- Si(110), with one H on each top Si atom, etch step (*Si)(*SiH)2SiH + H2O(g) + H2O(g) → (*Si)(*SiH)2Si(OH) + H2(g) + H2O(g) (H2O replacing H, with a second H2O as the proton's relay), 1.25 nm² cell: r2SCAN+rVV10 Δμ⊥ per cell (initial surface → TS, outward positive) 0.31 e Å, Hirshfeld atomic charge q(Si) of the reacting atom at the TS 0.14 e, Δμ per cell along the outward normal (final minus initial surface, any gaseous product removed) -0.06 e Å